DFT results

Calculations on tetragonal (P42/nmc) Hf0.5Zr0.5O2 with Ga on 6.25% of the cation sites and F on 3.12% of the anion sites (stress-free, one quasi-random Hf15Zr15Ga2O62F2 cell) with HSE06 (remark: not checked against measurements; the tetragonal cell is distorted, and is tetragonal only on average) yield a theoretical VBM–CBM gap (counting any defect levels) of 5.94 eV. Calculations on the 180° domain wall on (010) in polar orthorhombic (Pca21) ZrO2 (with the tetragonal pattern kept and the polar layers in register, at +2% biaxial strain across the polar axis) with r²SCAN+rVV10 (remark: not checked against measurements) yield a theoretical VBM–CBM gap (of a single domain, on the supercell's k-mesh) of 4.40 eV, a theoretical VBM–CBM gap (with the walls, on the supercell's k-mesh) of 4.29 eV, a VBM position relative to the single-domain VBM of 0.12 eV and a conduction band edge energy referenced to the single-domain conduction band edge of 0.01 eV. With HSE06 on r²SCAN+rVV10 geometries, we obtain for polar orthorhombic ZrO2 (space group 29) with cation-site Co at 6.25% and compensating O vacancies on 3.12% of the O sublattice (stress-free, one Zr30Co2O62 SQS, most favourable unconstrained ferroelectric reversal path identified in a cell of 32 f.u.) a theoretical VBM–CBM gap (at the transition state) of 4.43 eV. With PBEsol, we obtain for In-doped wurtzite AlN with In on 8.33% of cation sites ((0001) film, -1% epitaxial strain, one Al44In4N48 SQS supercell) (remark: the same calculation in HSE06 missed its lab check) a theoretical VBM–CBM gap (counting any defect levels) of 3.50 eV. With r²SCAN+rVV10, we obtain for the (010) 180° DW in polar Pca21-phase HfO2 (half-unit-cell shift of the polar layers, tetragonal pattern preserved, -2% biaxial strain transverse to the polar axis) (remark: not checked against measurements) a theoretical VBM–CBM gap (of a single domain, on the supercell's k-mesh) of 4.97 eV, a theoretical VBM–CBM gap (with the walls, on the supercell's k-mesh) of 4.90 eV, a VBM position relative to the single-domain VBM of 0.07 eV and a conduction band edge energy referenced to the single-domain conduction band edge of 0.00 eV. Calculations on monoclinic (P21/c) HfO2 with Mn on 9.38% of the cation sites and compensating vacancies on 4.69% of the O sites (stress-free, one quasi-random Hf29Mn3O61 cell) with LDA (remark: not checked against measurements) yield a theoretical VBM–CBM gap (counting any defect levels) of 0.70 eV. With HSE06 on r²SCAN+rVV10 geometries, we obtain for polar orthorhombic (Pca2_1) ZrO2, Si on 3.12% of cation sites, uncompensated O vacancies on 1.56% of O sites (mechanically free, single SQS configuration Zr31SiO63, uniform polarization flip, spacer layers turn polar and polar layers turn into spacers) a theoretical VBM–CBM gap (at the transition state) of 2.22 eV. With HSE06 on r²SCAN+rVV10 geometries, we obtain for layered hexagonal phase of GaN with a boron cation fraction of 8.33%, constrained to stay flat (film constrained in plane to the (0001) net of the wurtzite phase, equibiaxial strain +2%, alloy modeled by one Ga44B4N48 SQS) (remark: this method missed its lab check) a theoretical VBM–CBM gap (counting any defect levels) of 3.30 eV. Calculations on antipolar orthorhombic (Pbca) Hf0.5Zr0.5O2 with Sc on 6.25% of the cation sites and compensating vacancies on 1.56% of the O sites (clamped to the polar phase's (111) plane at -1% biaxial strain, in its own lowest orientation, one quasi-random Hf15Zr15Sc2O63 cell) with HSE06 on r²SCAN+rVV10 geometries (remark: not checked against measurements) yield a theoretical VBM–CBM gap (counting any defect levels) of 5.09 eV. Calculations on monoclinic (P21/c) HfO2 with Al on 6.25% of the cation sites and compensating vacancies on 1.56% of the O sites (clamped to the polar phase's (111) plane at 0% biaxial strain, in its own lowest orientation, one quasi-random Hf30Al2O63 cell) with HSE06 on r²SCAN+rVV10 geometries (remark: not checked against measurements; the monoclinic phase is strongly distorted) yield a theoretical VBM–CBM gap (counting any defect levels) of 5.83 eV. Calculations on a 6-layer stack of BN in Ab Bc Ab Bc Ab Bc stacking (stacking listed bottom to top, anions in uppercase) with r²SCAN+rVV10 (remark: not checked against measurements) yield a theoretical VBM–CBM gap of 4.91 eV. Calculations on monoclinic (P21/c) HfO2 with La on 6.25% and Gd on 6.25% of cation sites and compensating vacancies on 3.12% of O sites (0 GPa, Hf28La2Gd2O62 quasirandom supercell, single configuration) with r2SCAN (remark: not checked against measurements; 4f levels left out) yield a theoretical VBM–CBM gap (counting any defect levels) of 3.98 eV. With HSE06 on r²SCAN+rVV10 geometries, we obtain for Nd-doped wurtzite GaN with Nd on 33.3% of cation sites (0 GPa, Ga32Nd16N48 quasirandom supercell, single configuration) (remark: this method missed its lab check; 4f levels left out) a theoretical VBM–CBM gap (counting any defect levels) of 2.58 eV. Calculations on perovskite SrTiO3 with 3 Ba for Sr in 4 formula units (lowest arrangement found, (110) film at +2% biaxial strain, space group Pm) with DD-PBE0 on r²SCAN+rVV10 geometries (remark: not checked against measurements; for one orientation of the dopants) yield a theoretical VBM–CBM gap of 3.96 eV. With LDA, we obtain for ZrO2 in the tetragonal P42/nmc structure with Sc replacing 6.25% of the cations, charge-balanced by vacancies on 1.56% of the O sites (Zr30Sc2O63 SQS supercell, one configuration, matched to the polar phase's (001) plane at -1% biaxial strain, own lowest-energy orientation) (remark: not checked against measurements) a theoretical VBM–CBM gap (counting any defect levels) of 3.94 eV. Calculations on non-polar orthorhombic (Pbcn) HfO2 with Zr on 25% of the cation sites (stress-free, one quasi-random Hf24Zr8O64 cell) with HSE06 on r²SCAN+rVV10 geometries yield a theoretical VBM–CBM gap (counting any defect levels) of 6.37 eV. Calculations on Mg-doped antipolar orthorhombic Pbca Hf0.5Zr0.5O2 with 3.12% Mg on the cation sites and 1.56% charge-compensating O vacancies on the O sites (Zr16Hf15MgO63 SQS supercell, one configuration, matched to the polar phase's (001) plane at +2% biaxial strain, own lowest-energy orientation) with HSE06 on r²SCAN+rVV10 geometries (remark: not checked against measurements) yield a theoretical VBM–CBM gap (counting any defect levels) of 5.47 eV. Calculations on a 4-layer stack of WSe2 in AbA BaB AbA BaB stacking (sites lettered from the bottom, anions in capitals) with optB86b-vdW (remark: not checked against measurements) yield a theoretical VBM–CBM gap of 1.09 eV. Calculations on P42/nmc tetragonal ZrO2 containing 6.25% gadolinium and 6.25% tantalum on the metal sites (0 GPa, Zr28Gd2Ta2O64 quasirandom supercell, single configuration) with HSE06 on r²SCAN+rVV10 geometries (remark: not checked against measurements; 4f levels left out) yield a theoretical VBM–CBM gap (counting any defect levels) of 5.50 eV. Calculations on layered hexagonal (held flat) Ga0.75Sc0.25N with B on 12.5% of the cation sites (stress-free, one quasi-random Ga30Sc12B6N48 cell) with HSE06 on r²SCAN+rVV10 geometries (remark: this method missed its lab check) yield a theoretical VBM–CBM gap (counting any defect levels) of 2.86 eV. Calculations on tetragonal (P42/nmc) ZrO2 with Ba on 6.25% of the cation sites and compensating vacancies on 3.12% of the O sites (clamped to the polar phase's (001) plane at 0% biaxial strain, in its own lowest orientation, one quasi-random Zr30Ba2O62 cell) with PBEsol (remark: not checked against measurements; the tetragonal cell is distorted, and is tetragonal only on average) yield a theoretical VBM–CBM gap (counting any defect levels) of 3.55 eV. With HSE06 on r²SCAN+rVV10 geometries, we obtain for Hf0.5Zr0.5O2 in the tetragonal P42/nmc structure with Bi replacing 18.8% of the cations, charge-balanced by vacancies on 4.69% of the O sites (0 GPa, Hf13Zr13Bi6O61 quasirandom supercell, single configuration) (remark: not checked against measurements; the tetragonal cell is distorted, and is tetragonal only on average) a theoretical VBM–CBM gap (counting any defect levels) of 4.63 eV. With r²SCAN+rVV10, we obtain for Hf0.5Zr0.5O2 in the tetragonal P42/nmc structure with Gd replacing 12.5% of the cations, charge-balanced by vacancies on 3.12% of the O sites (Hf14Zr14Gd4O62 SQS supercell, one configuration, matched to the polar phase's (111) plane at 0% biaxial strain, own lowest-energy orientation) (remark: not checked against measurements; the tetragonal cell is distorted, and is tetragonal only on average; nearer to cubic than to tetragonal; 4f levels left out) a theoretical VBM–CBM gap (counting any defect levels) of 4.42 eV. Calculations on orthorhombic Pca2_1 ZrO2 with Gd and Sc on 3.12% and 3.12% of the cation sites and compensating V_O on 1.56% of the O sites (mechanically free, single SQS configuration Zr30GdScO63, uniform polarization flip, spacer layers turn polar and polar layers turn into spacers) with HSE06 on r²SCAN+rVV10 geometries (remark: 4f levels left out) yield a theoretical VBM–CBM gap (at the transition state) of 5.21 eV. With HSE06 on r²SCAN+rVV10 geometries, we obtain for polar orthorhombic HfO2 (space group 29) with cation-site Ca at 3.12% and compensating O vacancies on 1.56% of the O sublattice ((001) film, +3% epitaxial strain, one Hf31CaO63 SQS supercell) (remark: not checked against measurements) a theoretical VBM–CBM gap (counting any defect levels) of 5.14 eV. Calculations on wurtzite AlN with Lu on 16.7% of the cation sites ((0001) film at 0% biaxial strain, one quasi-random Al40Lu8N48 cell, uniform polarization reversal through the layered hexagonal structure) with HSE06 on r²SCAN+rVV10 geometries yield a theoretical VBM–CBM gap (at the transition state) of 3.35 eV. With LDA, we obtain for orthorhombic Pca2_1 Hf0.5Zr0.5O2 with Y and Ga on 3.12% and 3.12% of the cation sites and compensating V_O on 1.56% of the O sites (0 GPa, Hf15Zr15YGaO63 quasirandom supercell, single configuration) (remark: not checked against measurements) a theoretical VBM–CBM gap (counting any defect levels) of 3.54 eV. With r2SCAN, we obtain for layered hexagonal (held flat) ZnO with uncompensated vacancies on 4.17% of the O sites (stress-free, Zn48O46 cell) (remark: the same calculation in HSE06 missed its lab check) a theoretical VBM–CBM gap (counting any defect levels) of 1.34 eV. With r2SCAN, we obtain for polar orthorhombic (Pca21) HfO2 with Sn on 6.25% of the cation sites (0 GPa, Hf30Sn2O64 quasirandom supercell, single configuration) (remark: not checked against measurements) a theoretical VBM–CBM gap (counting any defect levels) of 4.45 eV. Calculations on the 2D heterojunction of monolayer BN and polar α-In2Se3-structured monolayer Al2Se3 (√7×√7 on √3×√3 cells, rotated by 11°, the polar layer strained to fit, the polar layer's dipole away from BN, which lies on its sixfold side) with r²SCAN+rVV10 (remark: not checked against measurements) yield a theoretical VBM–CBM gap of 1.31 eV. With HSE06 on r²SCAN+rVV10 geometries, we obtain for Gd-doped wurtzite GaN with Gd on 8.33% of cation sites ((0001)-oriented film at +2% epitaxial strain, biaxial, one Ga44Gd4N48 special quasirandom structure, uniform switching through the hexagonal layered (h-BN-type) phase) (remark: 4f levels left out) a theoretical VBM–CBM gap (at the transition state) of 2.72 eV. Calculations on ZrO2 in the tetragonal P42/nmc structure with Ba replacing 3.12% of the cations, charge-balanced by vacancies on 1.56% of the O sites (Zr31BaO63 SQS supercell, one configuration, matched to the polar phase's (111) plane at +1% biaxial strain, own lowest-energy orientation) with HSE06 on r²SCAN+rVV10 geometries (remark: not checked against measurements; the tetragonal cell is distorted, and is tetragonal only on average) yield a theoretical VBM–CBM gap (counting any defect levels) of 5.21 eV.